Simulation summary

Formula  Space group  Case  Method  Remark  Result  observed
RbZnBe3F9  P-6c2  -  r2SCAN meta-GGA  -  maximum phonon frequency 993 cm-1; mean phonon frequency 373 cm-1; Debye temperature from the mean phonon frequency 716 K; max. phononic bandgap width 71 cm-1; zero-point energy 69.4 meV per atom; c<sub>v</sub> at 298 K 0.745 kJ/(kg K)  -
zero-dimensional perovskite Br<sub>6</sub>Cs<sub>4</sub>Pb  R-3c  -  r2SCAN and r2SCAN+rVV10  -  ω<sub>LO</sub>,max 131 cm-1  -
AgO<sub>4</sub>VZn  I-4  -  r2SCAN meta-GGA  -  k²_max (thickness-shear mode) 5.8 %; maximum e<sub>31</sub>,f 0.41 C m⁻²; maximum piezoelectric energy-harvesting figure of merit (FOM) 2.0 GPa  -
CrFeMgO<sub>4</sub>  Imma  -  r2SCAN+U  -  root-mean-square displacement of chromium atoms along a at 298 K 0.060 angstrom; rms displacement of Cr along the b axis at 298 K 0.055 angstrom; Cr c-axis RMS displacement at 298 K 0.058 angstrom; root-mean-square displacement of oxygen atoms along a at 298 K 0.070 angstrom; rms displacement of O along the b axis at 298 K 0.068 angstrom; O c-axis RMS displacement at 298 K 0.069 angstrom  -
K<sub>2</sub>Se<sub>3</sub>  Cmc2<sub>1</sub>  hole carriers  r2SCAN with spin–orbit coupling  The undoped crystal's own electrons and holes change the coefficient by 10 μV/K or more up to 10¹⁹ per cm³ at 900 K, and the second set's often at heavier doping and lower temperature too. Those values, of which some even have their sign reversed, hang on the gap, and on giving electrons and holes the same relaxation time. r2SCAN usually makes a gap too narrow. HSE06 gives these bands a gap of 1.49 eV  Seebeck coefficient α for a doping density of 1e+18/cm³ at room temperature 643 μV/K; Seebeck coefficient α for a doping density of 1e+19/cm³ at room temperature 445 μV/K; Seebeck coefficient α for a doping density of 1e+20/cm³ at room temperature 249 μV/K; Seebeck coefficient α for a doping density of 1e+21/cm³ at room temperature 75 μV/K  -
orthorhombic CuSe  -  -  r2SCAN meta-GGA  -  E<sub>f</sub> -0.18 eV atom⁻¹  formation enthalpy -36.8 kJ/mol (β, 298 K)
BPd<sub>2</sub>  Pnnm  at 300 kelvin  r2SCAN meta-GGA  metallic, and in good metals electrons carry most of the heat; the lattice part leaves out scattering by electrons, so may be too high  electronic part of the thermal conductivity at room temperature derived from the electrical resistivity via the W–F law 65 W/mK; κ<sub>L</sub> along a 4.1 W/mK; κ<sub>ph</sub> ∥ b 4.3 W/mK; c-axis lattice thermal conductivity 5.1 W/mK  -
α-AgVO3  C2/c  -  r2SCAN meta-GGA  -  calculated energy gap 2.00 eV  -
V4Al3  I4/mmm  -  r2SCAN meta-GGA  -  energy below which phonons contribute half of the electrical resistivity at 77 K 22 meV  -
BaO<sub>9</sub>Si<sub>3</sub>Zr  P-6c2  -  r2SCAN meta-GGA  signs depend on the cell's orientation  NLO coefficient d22 0.51 pm/V  -
hexagonal Mg2Ni  P6222  -  r2SCAN meta-GGA  -  superconducting transition temperature for μ* = 0.10 0.00 K; superconducting transition temperature for μ* = 0.16 0.00 K  -
AlCrO<sub>6</sub>Pt  P4<sub>2</sub>nm  -  r2SCAN meta-GGA  -  mean phonon frequency 442 cm-1; Debye temperature from the mean phonon frequency 847 K; max. phononic bandgap width 33 cm-1; zero-point energy 82.2 meV per atom; c<sub>v</sub> at 298 K 0.416 kJ/(kg K)  -